DFT results

crystal, space group, functional, remark, result
Au4Sn3Bi, No. 65, r2SCAN meta-GGA, -, single-crystal elastic constant C11 99.3 GPa; single-crystal elastic constant C12 44.1 GPa; single-crystal elastic constant C13 98.5 GPa; single-crystal elastic constant C22 158 GPa; single-crystal elastic constant C23 41.3 GPa; single-crystal elastic constant C33 105 GPa
Ni(NO3)2·4H2O, No. 2, r2SCAN+U+rVV10, -, single-crystal elastic constant C11 40.7 GPa; single-crystal elastic constant C12 24.8 GPa; single-crystal elastic constant C13 20.5 GPa; single-crystal elastic constant C22 87.3 GPa; single-crystal elastic constant C23 32.4 GPa; single-crystal elastic constant C33 37.3 GPa
NiIrCu2, C2/m, r2SCAN meta-GGA, -, single-crystal elastic constant C11 352 GPa; single-crystal elastic constant C12 146 GPa; single-crystal elastic constant C13 143 GPa; single-crystal elastic constant C22 398 GPa; single-crystal elastic constant C23 187 GPa; single-crystal elastic constant C33 352 GPa
Ba3CaIrO6, No. 167, r2SCAN meta-GGA, -, single-crystal elastic constant C11 161 GPa; single-crystal elastic constant C12 79.3 GPa; single-crystal elastic constant C13 63.6 GPa; single-crystal elastic constant C33 204 GPa; single-crystal elastic constant C44 49.9 GPa; single-crystal elastic constant C14 2.5 GPa
LaPtAl4, No. 63, r2SCAN meta-GGA, -, single-crystal elastic constant C44 50.2 GPa; single-crystal elastic constant C55 75.7 GPa; single-crystal elastic constant C66 58.4 GPa
LuPd2Si, No. 62, r2SCAN meta-GGA, -, single-crystal elastic constant C11 202 GPa; single-crystal elastic constant C12 119 GPa; single-crystal elastic constant C13 109 GPa; single-crystal elastic constant C22 258 GPa; single-crystal elastic constant C23 94.1 GPa; single-crystal elastic constant C33 203 GPa
Ta4Nb4Mo3, No. 12, r2SCAN meta-GGA, -, single-crystal elastic constant C11 280 GPa; single-crystal elastic constant C12 173 GPa; single-crystal elastic constant C13 182 GPa; single-crystal elastic constant C22 269 GPa; single-crystal elastic constant C23 181 GPa; single-crystal elastic constant C33 244 GPa
Pd5Al, No. 62, r2SCAN meta-GGA, -, single-crystal elastic constant C44 69.8 GPa; single-crystal elastic constant C55 32.3 GPa; single-crystal elastic constant C66 74.4 GPa
NbS2Cl2, No. 12, r2SCAN+rVV10, -, single-crystal elastic constant C46 -0.5 GPa
beta-RuP4, P-1, r2SCAN meta-GGA, -, single-crystal elastic constant C45 27.5 GPa; single-crystal elastic constant C46 3.3 GPa; single-crystal elastic constant C56 -1.3 GPa
Y5Ga2Ge, I4/mcm, r2SCAN meta-GGA, -, single-crystal elastic constant C11 124 GPa; single-crystal elastic constant C12 25.5 GPa; single-crystal elastic constant C13 52.3 GPa; single-crystal elastic constant C33 75.4 GPa; single-crystal elastic constant C44 47.2 GPa; single-crystal elastic constant C66 33.5 GPa
Rb2CdCr2O8·2H2O, No. 2, r2SCAN meta-GGA, -, single-crystal elastic constant C11 53.1 GPa; single-crystal elastic constant C12 17.5 GPa; single-crystal elastic constant C13 39.2 GPa; single-crystal elastic constant C22 49.7 GPa; single-crystal elastic constant C23 19.4 GPa; single-crystal elastic constant C33 63.8 GPa
LiBaGe2, No. 62, r2SCAN meta-GGA, -, single-crystal elastic constant C44 22.5 GPa; single-crystal elastic constant C55 16.2 GPa; single-crystal elastic constant C66 36.8 GPa
BaCuV2O7, Pnma, r2SCAN meta-GGA, -, single-crystal elastic constant C44 55.6 GPa; single-crystal elastic constant C55 19.4 GPa; single-crystal elastic constant C66 16.4 GPa
RuC4O4, No. 72, r2SCAN+rVV10, elastically unstable, single-crystal elastic constant C11 25.2 GPa; single-crystal elastic constant C12 6.5 GPa; single-crystal elastic constant C13 1.7 GPa; single-crystal elastic constant C22 25.7 GPa; single-crystal elastic constant C23 1.0 GPa; single-crystal elastic constant C33 73.2 GPa
HfTi2NiPd3As4, No. 6, r2SCAN meta-GGA, -, single-crystal elastic constant C46 1.0 GPa
CaYNi4P4, P4/mmm, r2SCAN meta-GGA, -, single-crystal elastic constant C11 265 GPa; single-crystal elastic constant C12 60.6 GPa; single-crystal elastic constant C13 92.8 GPa; single-crystal elastic constant C33 238 GPa; single-crystal elastic constant C44 104 GPa; single-crystal elastic constant C66 60.5 GPa
BaGeP2, No. 122, r2SCAN+rVV10, -, single-crystal elastic constant C11 116 GPa; single-crystal elastic constant C12 54.4 GPa; single-crystal elastic constant C13 31.2 GPa; single-crystal elastic constant C33 57.8 GPa; single-crystal elastic constant C44 23.9 GPa; single-crystal elastic constant C66 31.5 GPa
Na2Cd(PO4)F, No. 62, r2SCAN meta-GGA, -, single-crystal elastic constant C11 98.0 GPa; single-crystal elastic constant C12 48.4 GPa; single-crystal elastic constant C13 48.3 GPa; single-crystal elastic constant C22 157 GPa; single-crystal elastic constant C23 60.9 GPa; single-crystal elastic constant C33 137 GPa
ZnGa2Te3Se, P1, r2SCAN+rVV10, -, single-crystal elastic constant C44 33.2 GPa; single-crystal elastic constant C55 33.2 GPa; single-crystal elastic constant C66 32.5 GPa; single-crystal elastic constant C14 0.3 GPa; single-crystal elastic constant C15 -4.2 GPa; single-crystal elastic constant C16 3.3 GPa
Ca2Mg3In, R-3m, r2SCAN meta-GGA, -, single-crystal elastic constant C11 69.5 GPa; single-crystal elastic constant C12 18.6 GPa; single-crystal elastic constant C13 17.2 GPa; single-crystal elastic constant C33 74.3 GPa; single-crystal elastic constant C44 24.2 GPa; single-crystal elastic constant C14 6.2 GPa
monoclinic GaTe, No. 12, r2SCAN+rVV10, -, single-crystal elastic constant C11 29.9 GPa; single-crystal elastic constant C12 18.6 GPa; single-crystal elastic constant C13 11.5 GPa; single-crystal elastic constant C22 80.1 GPa; single-crystal elastic constant C23 9.1 GPa; single-crystal elastic constant C33 62.8 GPa
Sr2ZnAl3, No. 8, r2SCAN meta-GGA, -, single-crystal elastic constant C46 9.9 GPa
BiNiIn2S6, P21/m, r2SCAN+rVV10, -, single-crystal elastic constant C46 1.1 GPa
LaNiRhAs2, No. 129, r2SCAN meta-GGA, -, single-crystal elastic constant C11 201 GPa; single-crystal elastic constant C12 88.9 GPa; single-crystal elastic constant C13 101 GPa; single-crystal elastic constant C33 218 GPa; single-crystal elastic constant C44 81.7 GPa; single-crystal elastic constant C66 49.8 GPa
Zn2SnGeP4, No. 82, r2SCAN meta-GGA, -, single-crystal elastic constant C16 -0.5 GPa
Ni2CuAl3, No. 123, r2SCAN meta-GGA, -, single-crystal elastic constant C11 213 GPa; single-crystal elastic constant C12 140 GPa; single-crystal elastic constant C13 138 GPa; single-crystal elastic constant C33 208 GPa; single-crystal elastic constant C44 127 GPa; single-crystal elastic constant C66 130 GPa
SrMnN2, P21/c, r2SCAN meta-GGA, -, single-crystal elastic constant C44 37.0 GPa; single-crystal elastic constant C55 49.4 GPa; single-crystal elastic constant C66 35.5 GPa; single-crystal elastic constant C15 -1.1 GPa; single-crystal elastic constant C25 -0.3 GPa; single-crystal elastic constant C35 -11.5 GPa
alpha-ZrF4, -, r2SCAN meta-GGA, -, single-crystal elastic constant C16 9.3 GPa
MgBr2·9H2O, C2/c, r2SCAN+rVV10, -, single-crystal elastic constant C11 21.9 GPa; single-crystal elastic constant C12 10.4 GPa; single-crystal elastic constant C13 17.5 GPa; single-crystal elastic constant C22 26.0 GPa; single-crystal elastic constant C23 13.0 GPa; single-crystal elastic constant C33 44.4 GPa
C7H13ClN2O, P-1, r2SCAN+rVV10, -, single-crystal elastic constant C44 3.4 GPa; single-crystal elastic constant C55 8.3 GPa; single-crystal elastic constant C66 3.0 GPa; single-crystal elastic constant C14 -0.7 GPa; single-crystal elastic constant C15 2.6 GPa; single-crystal elastic constant C16 0.7 GPa
NiAsTe4, P2/m, r2SCAN+rVV10, -, single-crystal elastic constant C46 -3.1 GPa